Computed values

crystal	space group	case	method	volume [Å³ per atom]
ordered SnS0.25Se0.5Te0.25	#25	-	optB86b-vdW	27.9
Pd2Zn3	#164	-	r2SCAN	15.8
ordered InP0.125As0.75Sb0.125	#160	-	PET-OMat-S (machine-learned potential)	30.1
IrRh7	#225	-	PBEsol	13.6
Pb3SrTa2O9	#176	-	HSE06	16.0
LiNi7	#225	-	PBEsol	10.3
SrCaSb	#139	at 4 GPa	r2SCAN	31.5
Pb4HgS3Se2	#160	-	MS-B86bl	27.1
GeSi2	#74	at 6 GPa	PBEsol	19.6
Ba2Sn3O8	#12	-	HISS	15.9
BaAg2Sn3	P6/mmm	-	PET-OMat-S (machine-learned potential)	27.8
CaLa2Zn3	#123	-	LDA	24.2